Calculated properties

Calculations on Cu3RhTi8 (space group No. 123) with r2SCAN yield a mean Bader charge (Rh) of -1.60 e and a mean Bader charge (Cu) of -1.20 e.

Calculations on Ge3MgPd4Y2 (space group No. 115) with r2SCAN yield an interband ε2 (0.5 eV) of 118, an interband ε2 (0.75 eV) of 47, an interband ε2 (1 eV) of 28, an interband ε2 (1.25 eV) of 18, an interband ε2 (1.5 eV) of 13 and an interband ε2 (2 eV) of 9.5.

With r2SCAN, we obtain for Cs3HfF7 (space group Cm) a r2SCAN gap without the coupling of 6.35 eV.

Calculations on Na3In(PO4)2 (space group C2/m) with r2SCAN yield a bulk over shear modulus of 1.82, a longitudinal sound speed of 6.13 km/s, a transverse sound speed of 3.46 km/s, a mean sound speed of 3.84 km/s, a Debye temperature of 502 K and a minimum lattice thermal conductivity of 1.4 W/(m K).

Calculations on IrO6Rh2 (space group No. 58) with r2SCAN yield a wavelength (dip in reflectance) of 560 nm and a reflectance (dip in reflectance) of 26 %.

Calculations on CaCu4Mg (space group No. 216) with r2SCAN yield an interband ε2 (3 eV) of 8.0 and an interband ε2 (5 eV) of 3.7.

With r2SCAN, we obtain for As4Cu3PdSr2 (space group No. 115) a formation energy of -0.65 eV per atom.

Calculations on ordered Ba0.5Sr0.5Pd5 (space group No. 47) with r2SCAN yield an interband ε2 (3 eV) of 9.5 and an interband ε2 (5 eV) of 5.1.

Calculations on Al3Au4Mg (space group No. 139) with r2SCAN yield a colour CIELAB (L*) of 92, a colour CIELAB (a*) of 0.00, a colour CIELAB (b*) of -1 and a colour CIELAB (C*) of 1.

With r2SCAN, we obtain for RhRu2V3 (space group No. 123) a field gradient Vzz (Ru) of 0.29 ×10²¹ V/m², a field gradient's asymmetry (Ru) of 0.00, a quadrupole coupling size (Ru) of 3.22 MHz, a highest NQR line (Ru) of 0.967 MHz, a field gradient Vzz (Rh) of 2.07 ×10²¹ V/m² and a field gradient's asymmetry (Rh) of 0.00.

Calculations on CoI4NaRb (space group No. 11) with r²SCAN+U+rVV10 yield a largest spin moment within a sphere of 2.58 μB.

Calculations on HgCoPu2O8 (space group Cmmm) with r²SCAN+U yield a mean Bader charge (Hg) of 1.15 e, a mean Bader charge (Co) of 1.48 e, a mean Bader charge (Pu) of 2.71 e and a mean Bader charge (O) of -1.01 e.